amorphous Ti-Ta-Te-O (cation ratio Ti:Ta:Te = 23:22:55) | DFT-r2SCAN (remark: a learned potential made the glass) | static dielectric constant ε0 23.2
amorphous Zn-Mg-Sn-In-O (cation ratio Zn:Mg:Sn:In = 36:27:22:15) | DFT-r2SCAN (remark: a learned potential made the glass) | static dielectric constant ε0 12.8
amorphous Y31.9Si8O52.9N7.2 | DFT-r2SCAN (remark: a learned potential made the glass) | static dielectric constant ε0 17.2
amorphous Ta51Al49 oxide | DFT-r2SCAN (remark: a learned potential made the glass) | static dielectric constant ε0 12.2
amorphous (Ti0.51Hf0.49)O2 | DFT-r2SCAN (remark: a learned potential made the glass) | static dielectric constant ε0 22.6
amorphous Ti-La-Ge-O (cation ratio Ti:La:Ge = 50:26:24) | DFT-r2SCAN (remark: a learned potential made the glass) | static dielectric constant ε0 19.9
amorphous Si-C-H-O (35 at.% C, 21 at.% H and 6 at.% O, balance Si, ρ = 2.064 g/cm³) | DFT-r2SCAN (remark: a learned potential made the glass) | static dielectric constant ε0 7.04
amorphous Ta61Ti39 oxide | DFT-r2SCAN (remark: a learned potential made the glass) | static dielectric constant ε0 22.0
amorphous Ge68Si27La5 oxide | DFT-r2SCAN (remark: a learned potential made the glass) | static dielectric constant ε0 5.89
amorphous Hf-Sr-Mg-Al-O (cation ratio Hf:Sr:Mg:Al = 45:36:13:6) | DFT-r2SCAN (remark: a learned potential made the glass) | static dielectric constant ε0 13.6
amorphous Se-Ge-Te-As (27 at.% Ge, 24 at.% Te and 10 at.% As, balance Se) | DFT-r2SCAN (remark: a learned potential made the glass) | static dielectric constant ε0 12.9
amorphous Te-Ge-Se (35 at.% Ge and 19 at.% Se, balance Te) | DFT-r2SCAN (remark: a learned potential made the glass) | static dielectric constant ε0 19.9
amorphous Sn-Al-Ga-Zn-O (cation ratio Sn:Al:Ga:Zn = 62:25:8:5) | DFT-r2SCAN (remark: a learned potential made the glass) | static dielectric constant ε0 13.0
amorphous Se-As-Ga (31 at.% As and 29 at.% Ga, balance Se) | DFT-r2SCAN (remark: a learned potential made the glass) | static dielectric constant ε0 12.0
amorphous Te-Ge-As (34 at.% Ge and 8 at.% As, balance Te) | DFT-r2SCAN (remark: a learned potential made the glass) | static dielectric constant ε0 30.8
amorphous In-Sn-Zr-O (cation ratio In:Sn:Zr = 77:18:5) | DFT-r2SCAN (remark: a learned potential made the glass) | static dielectric constant ε0 16.6
amorphous Se-Ge-Sb (22 at.% Ge and 12 at.% Sb, balance Se) | DFT-r2SCAN (remark: a learned potential made the glass) | static dielectric constant ε0 11.8
amorphous Ge17Se83 | DFT-r2SCAN (remark: a learned potential made the glass) | static dielectric constant ε0 7.44
amorphous (Ta0.51Nb0.49)2O5 | DFT-r2SCAN (remark: a learned potential made the glass) | static dielectric constant ε0 21.9
amorphous (B0.65Al0.35)2O3 | DFT-r2SCAN (remark: a learned potential made the glass) | static dielectric constant ε0 4.61
amorphous Zn-Sn-Hf-O (cation ratio Zn:Sn:Hf = 70:21:9) | DFT-r2SCAN (remark: a learned potential made the glass) | static dielectric constant ε0 14.2
amorphous Y11.4Si8.9Zr8.9Hf7.8O53N10.1 | DFT-r2SCAN (remark: a learned potential made the glass) | static dielectric constant ε0 18.1
amorphous Hf58Al22Zr20 oxide | DFT-r2SCAN (remark: a learned potential made the glass) | static dielectric constant ε0 17.8
amorphous (Al0.61Sc0.39)2O3 | DFT-r2SCAN (remark: a learned potential made the glass) | static dielectric constant ε0 12.5
amorphous Si20.8B16.4O55.9N6.9 | DFT-r2SCAN (remark: a learned potential made the glass) | static dielectric constant ε0 3.76
amorphous Zn-In-Ge-Ga-O (cation ratio Zn:In:Ge:Ga = 46:26:16:12) | DFT-r2SCAN (remark: a learned potential made the glass) | static dielectric constant ε0 13.9
amorphous In-Sn-Si-O (cation ratio In:Sn:Si = 45:38:17) | DFT-r2SCAN (remark: a learned potential made the glass) | static dielectric constant ε0 14.3
amorphous La14.6Zr14.6Hf7.3O59N4.4 | DFT-r2SCAN (remark: a learned potential made the glass) | static dielectric constant ε0 22.7
amorphous Al-Si-Mg-O (cation ratio Al:Si:Mg = 57:36:7) | DFT-r2SCAN (remark: a learned potential made the glass) | static dielectric constant ε0 6.72
amorphous Si52C48 at 2.292 g/cm³ | DFT-r2SCAN (remark: a learned potential made the glass) | static dielectric constant ε0 12.5
amorphous Zr-Si-Ta-Y-O (cation ratio Zr:Si:Ta:Y = 68:16:10:6) | DFT-r2SCAN (remark: a learned potential made the glass) | static dielectric constant ε0 18.5
amorphous S-Ge-Sb (25 at.% Ge and 20 at.% Sb, balance S) | DFT-r2SCAN (remark: a learned potential made the glass) | static dielectric constant ε0 13.9